Computed values

HSE06 + SOC run on monoclinic TaS5 (#11), n-type carriers finished: (S²σ/τ)_max at T = 300 K = 0.80 ×10¹⁰ W/(m K² s), (S²σ/τ)_max at T = 600 K = 2.4 ×10¹⁰ W/(m K² s), (S²σ/τ)_max at T = 900 K = 3.7 ×10¹⁰ W/(m K² s)
HSE06 + SOC run on hexagonal rubidium disulfide (Rb2S2) (#189), n-type carriers finished: Seebeck coefficient (1e+18 cm⁻³ doping, 900 K) = -620 μV/K, Seebeck coefficient (1e+19 cm⁻³ doping, 900 K) = -423 μV/K, Seebeck coefficient (1e+20 cm⁻³ doping, 900 K) = -237 μV/K, Seebeck coefficient (1e+21 cm⁻³ doping, 900 K) = -110 μV/K
r2SCAN run on AlB2-type TiB2 (P6/mmm), at 300 K finished: third- to second-order force ratio F3/F2 in percent at classical thermal displacements = 11, four-phonon share of heat-carrying phonon scattering in per cent = 1, wave-like tunneling share of κL in percent = 0.00
r2SCAN run on orthorhombic ZrPr2S5 (#62) finished: rms atomic displacement of praseodymium per Cartesian direction at 298 K = 0.081 angstrom, rms atomic displacement of zirconium per Cartesian direction at 298 K = 0.076 angstrom, rms atomic displacement of sulfur per Cartesian direction at 298 K = 0.085 angstrom